* RuZn3Zr2 [R-3m]: r²SCAN mean density of states in a window of roughly ±0.4 eV centred on E_F 0.832 states/eV per atom
* BiKTe2 [R-3m]: r²SCAN unit cell dimension a 4.564 angstrom, c 24.77 angstrom, mass density 5.611 g/cm^3, ⟨d_NN⟩ 3.262 angstrom, shortest interatomic distance 3.169 angstrom
* Br2ClIn [P1], point defect Te_Cl (site 2 of 2), on 1 of 8 sublattice sites: rVV10 total spin magnetic moment of the cell 1 μB, maximum local spin moment 0.553 μB
* As3La2Pd4Te [P-4m2], point defect Bi_As (4-fold site), 8.33% Bi doping: PBEsol mean density of states in a window of roughly ±0.4 eV centred on E_F 0.458 states/eV per atom